{"compound": "SiTeS", "space_group": "P21/c", "method": "r2SCAN", "volume per atom [A^3/atom]": 31.3}